Computed values

Q: What does PBEsol ΔSCF on r2SCAN+rVV10 geometries give for a C atom (bonded to 3 H and Si; one of 3 alike) of intact adsorbed SiMe3(NMe2) on amorphous HfO2 with 6.7 F per nm² (coverage 0.84 per nm²) (remark: not checked against measurements; one small patch, and a learned potential made the glass; the surface is metastable, as it has a lower form)?
A: The C 1s core-level shift (CLS) from the C site with 3 H and one Si as nearest neighbors in an isolated DMATMS molecule is 0.48 eV.

Task: estimate the HSE06 ΔSCF on r2SCAN+rVV10 geometries result for a C atom (bonded to H, 2 C and Hf; one of 10 alike) of intact adsorbed HfCp2Cl2 on non-crystalline Al₂O₃ carrying 7.2 OH per nm² of surface (adsorbate coverage of 0.90 per nm²) (remark: not checked against measurements; one small patch, and a learned potential made the glass; the surface is metastable, as it has a lower form).
Answer: core-level C 1s binding-energy shift (relative to C bonded to H, 2 C and Hf in gaseous HfCp2Cl2) -0.87 eV

Q: What does r2SCAN ΔSCF on r2SCAN+rVV10 geometries give for a C atom (in C3H7O; bonded to H, O and 2 C) of reacted acetone (turned into C3H7O (with H from the slab, on Ru)) on H/Ru(0001) (1 ML, fcc hollow) (adsorbate coverage of 0.99 per nm²) (remark: not checked against measurements; other products may be lower)?
A: The core-level C 1s binding-energy shift (relative to C bonded to O and 2 C in gaseous acetone, after adding the adsorbate-free surface's work function) is -2.58 eV, the initial-state part of the C 1s shift (relative to C bonded to O and 2 C in gaseous acetone, after adding the adsorbate-free surface's work function) is 0.15 eV and the final-state (screening) part of the C 1s shift (relative to C bonded to O and 2 C in gaseous acetone, after adding the adsorbate-free surface's work function) is -2.73 eV.

Q: What does HSE06 ΔSCF on r2SCAN+rVV10 geometries give for a C atom (in CH5AlN; bonded to 3 H and Al) of the adsorbed product of the step O-AlMe2* + NH3 → O-AlMe(NH2)* + CH4 (earlier: AlMe3 monomer binds at O-H and loses Me as CH4) on hydroxylated α-cristobalite SiO₂(101) (single silanols, 4.9 OH/nm²) (adsorbate coverage of 0.61 per nm²) (remark: not checked against measurements; the product may have lower forms)?
A: The C 1s CLS (reference: C bonded to 3 H and Al in TMAl gas) is -0.39 eV.

Task: estimate the HSE06 ΔSCF result for a C atom (bonded to 3 Si at 1.79 to 1.81 Å; 0.0 Å from the defect's centre; 0.8 Å into the 4H-SiC from the interface) at a C dangling bond (backed by three Si) (charge -1; 0.8 Å into the 4H-SiC from the interface) in a stack of 4H-SiC(112̄0)/SiO₂ interface structure (remark: atoms' shifts narrowly missed their lab check; one small model of the interface).
Answer: C 1s CLS vs. the mean BE inside defect-free 4H-SiC -2.05 eV

Q: What does PBEsol ΔSCF on r2SCAN+rVV10 geometries give for a C atom (bonded to 3 H and C; 2.2 Å above the adsorbate-free surface's top heavy atom) of intact adsorbed iPrOH on hydroxylated anatase TiO₂(001) slab with 4.7 terminally bound OH per nm² of surface (adsorbate coverage of 0.78 per nm²) (remark: not checked against measurements; the real surface's full reconstruction is left out)?
A: The core-level C 1s binding-energy shift (relative to C bonded to 3 H and C in gaseous iPrOH) is -0.33 eV.

Q: What does PBEsol ΔSCF on r2SCAN+rVV10 geometries give for a C atom (bonded to 3 H and Si; one of 3 alike) of intact adsorbed SiMe3(NMe2) on clean (1̄11) face of ZrO₂ in the monoclinic phase (adsorbate coverage of 0.75 per nm²) (remark: not checked against measurements)?
A: The C 1s core-level shift (CLS) from the C site with 3 H and one Si as nearest neighbors in an isolated DMATMS molecule is 0.17 eV.

Task: estimate the r2SCAN ΔSCF result for the carbon-carbon pair (CS–CS) in 2H-MoS₂ (2H polytype, at the measured lattice, charge -2, atom: C with 1 C at 1.66 Å and 3 Mo at 2.03 Å, part of the defect) (remark: such values missed their lab check).
Answer: C 1s XPS chemical shift vs. C on the S site (q = -2) 0.69 eV, initial-state C 1s binding-energy shift with respect to the C_S defect with charge -2 0.33 eV and final-state screening term in ΔEB(C 1s) relative to C_S(q = -2) 0.36 eV

Q: What does r2SCAN ΔSCF on r2SCAN+rVV10 geometries give for a C atom (in CH3; bonded to 3 H, and to Si of the surface; one of 3 alike) of reacted InMe3 (split into In (on N) and 3 × CH3 (on Si)) on clean β-Si₃N₄(0001) slab (adsorbate coverage of 0.67 per nm²) (remark: not checked against measurements; the surface is metastable, as it has a lower form; other products may be lower)?
A: The chemical shift ΔEb of the C 1s core level relative to C with 3 H and one In as bonded neighbours in an isolated In(CH3)3 molecule is 0.15 eV, the initial-state part of the C 1s shift (relative to C bonded to 3 H and In in gaseous InMe3) is 0.99 eV and the final-state (screening) part of the C 1s shift (relative to C bonded to 3 H and In in gaseous InMe3) is -0.84 eV.

Q: What does r2SCAN ΔSCF on r2SCAN+rVV10 geometries give for a C atom (bonded to 3 H and N; 5.1 Å above the adsorbate-free surface's top heavy atom; one of 4 alike) of intact adsorbed Sn(NMe2)4 on bare (110)-oriented molybdenum surface (adsorbate coverage of 0.89 per nm²) (remark: not checked against measurements; at best metastable, as a reacted form is lower; the hole is probably overscreened in this small cell; a charge-transfer final state, so the main line may lie higher)?
A: The C 1s core-electron binding energy shift (ΔCEBE) relative to C attached to 3 H and one N in gaseous TDMASn, corrected by adding the work function of the surface without adsorbates is -0.69 eV and the final-state (screening) part of the C 1s shift (relative to C bonded to 3 H and N in gaseous Sn(NMe2)4, after adding the adsorbate-free surface's work function) is -1.50 eV.

Task: estimate the PBEsol ΔSCF on r2SCAN+rVV10 geometries result for a C atom (bonded to H and 2 C, and to 2 W of the surface; one of 2 alike) of intact adsorbed pyrrole on bare (110)-oriented tungsten surface (adsorbate coverage of 0.88 per nm²) (remark: not checked against measurements).
Answer: core-level C 1s binding-energy shift (relative to C bonded to H and 2 C in gaseous pyrrole, after adding the adsorbate-free surface's work function) -0.58 eV

Task: estimate the RPBE ΔSCF on r2SCAN+rVV10 geometries result for a C atom (bonded to 3 H and N; one of 8 alike) of intact adsorbed Zr(NMe2)4 on Ir(111)-(2×2)-O (θ = 1/4, fcc sites) (adsorbate coverage of 0.98 per nm²) (remark: not checked against measurements).
Answer: C 1s core-level shift (CLS) referenced to C bonded to 3 H and N in a free Zr(NMe2)4 molecule, with the adsorbate-free substrate's work function added -0.83 eV

Task: estimate the HSE06 ΔSCF on r2SCAN+rVV10 geometries result for a C atom (bonded to 3 H and Si; one of 3 alike) of intact adsorbed SiMe3F on bare Si(100), with buckled dimers (p(2×2)) (coverage 0.85 per nm²) (remark: not checked against measurements; at best metastable, as a reacted form is lower).
Answer: core-level C 1s binding-energy shift (relative to C bonded to 3 H and Si in gaseous SiMe3F) -0.23 eV

Q: What does RPBE ΔSCF on r2SCAN+rVV10 geometries give for a C atom (bonded to 2 H, C and Ga) of intact adsorbed GaEt3 on RuAl(110) (clean surface) (adsorbate coverage of 1.00 per nm²) (remark: not checked against measurements; partly dissociated, with a bond stretched by over 18%; at best metastable, as a reacted form is lower)?
A: The core-level C 1s binding-energy shift (relative to C bonded to 2 H, C and Ga in gaseous GaEt3, after adding the adsorbate-free surface's work function) is -1.12 eV.

Task: estimate the HSE06 ΔSCF on r2SCAN+rVV10 geometries result for a C atom (bonded to 3 H and C; one of 2 alike) of intact adsorbed iPrOH on amorphous InGaZnO4 with 6.9 OH per nm² (coverage 0.86 per nm²) (remark: not checked against measurements; one small patch, and a learned potential made the glass; the surface is metastable, as it has a lower form).
Answer: core-level C 1s binding-energy shift (relative to C bonded to 3 H and C in gaseous iPrOH) -0.35 eV

Task: estimate the RPBE ΔSCF on r2SCAN+rVV10 geometries result for a C atom (bonded to O and S, and to Si of the surface) of intact adsorbed COS on clean (010) face of orthorhombic NiSi (Pnma, shortest axis b) (adsorbate coverage of 0.89 per nm²) (remark: not checked against measurements; the thin slab distorts; the surface is metastable, as it has a lower form).
Answer: carbon 1s binding energy plus the work function of the adsorbate-free surface, relative to the 1s binding energy of carbon bonded to oxygen and sulfur in COS vapor -5.65 eV

Task: estimate the r2SCAN ΔSCF on r2SCAN+rVV10 geometries result for a C atom (bonded to 3 H and N; one of 2 alike) of intact adsorbed SiMe3(NMe2) on bare, unpassivated (001) surface of the C54 polymorph of TiSi₂ (adsorbate coverage of 0.64 per nm²) (remark: not checked against measurements; the thin slab distorts; the surface is metastable, as it has a lower form; a bond of the surface opens).
Answer: C 1s core-level shift vs. C bound to 3 H and N in gas-phase DMATMS after adding the work function of the adsorbate-free surface -1.13 eV, C 1s XPS binding energy shift due to initial-state effects, relative to C attached to 3 H and N in N-(trimethylsilyl)dimethylamine (TMSDMA) vapor, with the surface's pre-adsorption work function added 0.89 eV and relaxation contribution to the C 1s XPS chemical shift (referenced to C with 3 H and one N as bonded neighbors in TMSDMA vapor, work function of the surface before adsorption added) -2.02 eV

Q: What does PBEsol ΔSCF on r2SCAN geometries give for the magnesium-carbon pair (Mg_C–Cᵢ) in diamond (C) (charge -2, atom: C with 3 C at 1.33 to 1.39 Å, bonded to the defect's own C) (remark: such values missed their lab check)?
A: The C 1s core-level shift relative to the perfect crystal is -6.14 eV.

Task: estimate the r2SCAN ΔSCF on r2SCAN+rVV10 geometries result for a C atom (bonded to 2 H, O and C) of intact adsorbed BuOH on TiN(100) (clean surface) (adsorbate coverage of 0.86 per nm²) (remark: not checked against measurements; the hole is probably overscreened in this small cell).
Answer: core-level C 1s binding-energy shift (relative to C bonded to 2 H, O and C in gaseous BuOH, after adding the adsorbate-free surface's work function) -1.39 eV and final-state (screening) part of the C 1s shift (relative to C bonded to 2 H, O and C in gaseous BuOH, after adding the adsorbate-free surface's work function) -2.20 eV